Computed values

| Compound | Space group | Case | Theory | Atomic volume [A^3/atom] |
|---|---|---|---|---|
| C2H6Zn | P21/c | at 2 GPa | HSE06+D3 | 8.5 |
| CrRu3Co2 | Amm2 | - | r2SCAN | 12.1 |
| SrCd6ZnAg3 | Amm2 | - | PET-OMAD-S (machine-learned potential) | 21.3 |
| Ta3Ru4Cu | Pmmm | +2% uniaxial strain along [001] | MACE-MPA-0 (machine-learned potential) | 15.2 |
| Ba2Bi2O5 | P21/c | +1.5% uniaxial strain along [010] | r2SCAN | 18.8 |
| KAgHgS2 | C2/m | +1.5% biaxial strain in the (010) plane | r2SCAN | 27.6 |
| FeCo4Pd8 | C2/m | at 8 GPa | CHGNet 0.3.0 (machine-learned potential) | 13.4 |
| MgZnC | F-43m | - | PET-OMat-S (machine-learned potential) | 12.3 |
| BeSiSb2 | Amm2 | - | MS1 | 24.7 |
| Ti3Si5C8 | P3m1 | +1% biaxial strain in the (11-20) plane | MACE-MPA-0 (machine-learned potential) | 11.6 |
| Sr2GeO2S2 | C2/m | - | MACE-MPA-0 (machine-learned potential) | 18.7 |
| ZnInF6 | R-3 | -1.2% uniaxial strain along [0001] | PBEsol | 13.6 |